First-principles data

Be2HgZnSe4 (Cm), (010) surface, 5.8 Å film | HISS+SOC | E<sub>vac</sub> − E<sub>CBM</sub> 3.5 eV
As1 Ca2 Cd1 Sb1 (100) (Cmc2<sub>1</sub>, orthorhombic), 6.6 Å thick film | r²SCAN | E<sub>vac</sub> − E<sub>CBM</sub> 3.6 eV
SbAsTe3 (Pnma), sheet, 2 layers | rVV10 | E<sub>vac</sub> − E<sub>CBM</sub> 4.4 eV
Cl6 Mn2 Pb1 (11-20) (P-31m, trigonal), 9.7 Å thick film | HSE12s | E<sub>vac</sub> − E<sub>CBM</sub> 3.2 eV
Mn2 S6 Sn1 (C2/m, monoclinic), sheet, thickness 1 layer | PBEsol+SOC | E<sub>vac</sub> − E<sub>CBM</sub> 5.9 eV
GaAlAsSb (Pmm2), (100) surface, 18.8 Å film | HISS | E<sub>vac</sub> − E<sub>CBM</sub> 4.0 eV
calcia (10-10) (P6<sub>3</sub>/mmc, hexagonal), 10.3 Å thick film | GGA-PBEsol | E<sub>vac</sub> − E<sub>CBM</sub> 1.4 eV [measured: CaO (Fm-3m): electron affinity = 0.8 eV (approximate)]
La2 O1 Se2 (110) (Cmc2<sub>1</sub>, orthorhombic), 16.1 Å thick film | GGA-PBEsol | E<sub>vac</sub> − E<sub>CBM</sub> 3.6 eV
Hg1 S2 Zn1, (11-20) film, ca. 8 Å thick, in the ordered crystal's own setting, outermost S sites occupied by Te | MS-B86bl | E<sub>vac</sub> − E<sub>CBM</sub> 3.7 eV
Bi1 In1 Te3 (P2<sub>1</sub>/m, monoclinic), sheet, thickness 1 layer | HSE06+D3 | E<sub>vac</sub> − E<sub>CBM</sub> 4.5 eV
Rb2TeO2F4, (110) film, about 10 Å thick ({10-10} on the underlying hexagonal axes), with Cs for the outermost Rb | r²SCAN | E<sub>vac</sub> − E<sub>CBM</sub> 1.5 eV
Cu2 O3 Si1 (110) (Cmc2<sub>1</sub>, orthorhombic), 4.7 Å thick film | sX-LDA | E<sub>vac</sub> − E<sub>CBM</sub> 4.6 eV
Hf1 S2 Te2 Zr1, neutral zirconium vacancy in a sheet, 36-atom simulation cell | HSE (remark: doubtful) | E<sub>vac</sub> − E<sub>CBM</sub> 5.6 eV
GaF3, (10-10) film, about 7 Å thick, with Br for the outermost F | GGA-PBEsol | E<sub>vac</sub> − E<sub>CBM</sub> 4.3 eV
Gd1 K1 O3 Pd1 (100) (C2/m, monoclinic), 18.8 Å thick film | HSEsol | E<sub>vac</sub> − E<sub>CBM</sub> 1.9 eV
Ag3MnF7 (Cm), (010) surface, 10.6 Å film | HSE (remark: doubtful: this k-mesh is coarse for a metal) | E<sub>vac</sub> − E<sub>CBM</sub> 4.7 eV
Pb2 S3 Sn1, (100) film, roughly 8 Å in thickness, a {110} face of the cubic parent, outermost lead substituted with mercury | vdW-DF3-opt1 | E<sub>vac</sub> − E<sub>CBM</sub> 4.9 eV
In4 P3 Sb1 (11-20) (R3m, rhombohedral), 10.7 Å thick film | GGA-PBEsol | E<sub>vac</sub> − E<sub>CBM</sub> 4.1 eV
C2 Cs1 N5 (001) (C2/c, monoclinic), 9.0 Å thick film | r²SCAN+SOC | E<sub>vac</sub> − E<sub>CBM</sub> 2.0 eV
ilmenite-type ZnTiO3 (R-3), (10-11) surface, 8.4 Å film | HSE | E<sub>vac</sub> − E<sub>CBM</sub> 3.2 eV
TlInF3 (I4/mmm), (100) surface, 6.5 Å film | HSEsol | E<sub>vac</sub> − E<sub>CBM</sub> 2.9 eV
Al1 B1 N2 (11-20) (R3m, rhombohedral), 7.1 Å thick film | r²SCAN | E<sub>vac</sub> − E<sub>CBM</sub> 2.4 eV
CdO (Pm-3n), (111) surface, 3.6 Å film | r²SCAN+rVV10 | E<sub>vac</sub> − E<sub>CBM</sub> 4.1 eV
As1 Sc3 Te3 (010) (P2<sub>1</sub>/m, monoclinic), 3.9 Å thick film | LDA | E<sub>vac</sub> − E<sub>CBM</sub> 4.6 eV
Cd2STe (Pmn21), (100) surface, 8.7 Å film | HSEsol | E<sub>vac</sub> − E<sub>CBM</sub> 3.9 eV
Co1 F3 Na1 (100) (Pnma, orthorhombic), 5.6 Å thick film | r²SCAN (remark: not the ground state) | E<sub>vac</sub> − E<sub>CBM</sub> 3.5 eV
CdBr2 (P63mc), sheet, 4 layers | rVV10 | E<sub>vac</sub> − E<sub>CBM</sub> 4.8 eV
AlB2P2As (C2), (100) surface, 10.3 Å film | HSE12s+SOC | E<sub>vac</sub> − E<sub>CBM</sub> 4.1 eV
Ca1 H1 Sb1 Zn1 (11-20) (R-3m, rhombohedral), 4.3 Å thick film | HISS+SOC | E<sub>vac</sub> − E<sub>CBM</sub> 2.7 eV
Br1 Cs1 O3 (11-20) (R3m, rhombohedral), 12.9 Å thick film | r²SCAN | E<sub>vac</sub> − E<sub>CBM</sub> 2.1 eV
Au1 La1 S2 (010) (C2/m, monoclinic), 4.6 Å thick film | HSE | E<sub>vac</sub> − E<sub>CBM</sub> 2.9 eV
InGaTe3 (P21/c), (010) surface, 8.1 Å film | HSE | E<sub>vac</sub> − E<sub>CBM</sub> 4.1 eV